Task: estimate the DFT-r2SCAN result for Se as a dilute alloying solute in Mo2C in P-31m (remark: it replaces C).
Answer: ΔH_sol at saturation 4.26 eV and ΔV 14.3 Å³ per solute atom

Q: What does r2SCAN+U give for a chemically disordered alloy of YAl0.75V0.25O3 in Pnma?
A: The mean V–O NN distance is 2.00 Å and the mean Al–O NN distance is 1.92 Å.

Task: estimate the DFT-HSE06 result for the N_O defect in GaVO4 in C2/m (site 4i at 0.14 0 1.0).
Answer: (3+/2+) CTL above the VBM 1.46 eV and (3+/2+) CTL below the CBM 2.25 eV

Q: What does DD-RSH-CAM give for the Ta_In defect in InTa(PO4)2(SO4) in Cc (remark: further charges may be stable)?
A: The (2+/1+) CTL above the VBM is 4.95 eV and the (2+/1+) CTL below the CBM is 2.61 eV.

Task: estimate the r2SCAN with HSE06 band edges result for the V_Li defect in Li2SrGeS4 in I-42m (remark: further charges may be stable).
Answer: (0/1-) CTL above the VBM 0.68 eV and (0/1-) CTL below the CBM 2.56 eV

Task: estimate the r2SCAN with HSE06 band edges result for the Lu_i defect in LuNbO4 in P2/c.
Answer: emission FWHM at 300 K for hole capture in charge state +2 0.44 eV

Task: estimate the DFT-r2SCAN result for a (211) slab of A15 Nb3Ge (top layer Nb, then NbGe).
Answer: electron work function 3.8 eV

Q: What does DFT-HSE06 give for the Zn_Al–Ti_Al center in w-AlN (remark: shallow levels aren't counted)?
A: The highest stable charge state is 1 e and the minimum stable defect charge q is -1 e.

Q: What does r2SCAN+rVV10 give for a self-trapped hole (STH) in CdI2-type NiO2 (remark: no self-trapped carrier was found)?
A: The stabilisation energy of the self-trapped state is 0.00 eV.

Task: estimate the DFT-r2SCAN result for the (100) surface of SrTi(PO4)2 in C2/m (ending in O over O).
Answer: displacement of surface oxygen atoms away from the middle of the slab 0.30 Å

Q: What does DFT-HSE06 give for a random alloy of Sr4Hf1.857Ti1.143O10 in I4/mmm?
A: The calculated bandgap energy is 4.2 eV.

Task: estimate the r2SCAN+rVV10 with HSE06 band edges result for the Te_i defect in Sb2Te2S in R-3m (in the growth that favours it most) (remark: further charges may be stable).
Answer: formation energy in the 0 charge state with the Fermi level at the valence band maximum 2.10 eV and formation energy in the -2 charge state with the Fermi level at the valence band maximum 3.80 eV

Q: What does DD-RSH-CAM give for the Si_B defect in Ba2Ho(BO3)2Cl in P2_1/m (site 2e at 0.62 0.25 0.27) (remark: 4f levels left out)?
A: The (1+/0) CTL above the VBM is 5.75 eV, the (1+/0) CTL below the CBM is 2.05 eV, the (0/1-) CTL above the VBM is 5.81 eV and the (0/1-) CTL below the CBM is 1.99 eV.

Q: What does r2SCAN+rVV10 with HSE06 band edges give for Na on Ba's site in Ba3P2Se8 in P21/c (site 4e at 0.42 0.52 0.33, in the growth that favours it most)?
A: The E_form (EF at midgap) is 0.26 eV.

Task: estimate the DFT-r2SCAN result for the (110) surface of LaGaOSe2 in Pca21 (ending in LaSe over Ga, from the bulk band edges).
Answer: ionisation energy 5.3 eV

Q: What does DFT-r2SCAN give for the V_Bi^{0} defect in BiCuOSe in P4/nmm (Bi-rich)?
A: The formation energy before relaxation is 2.76 eV.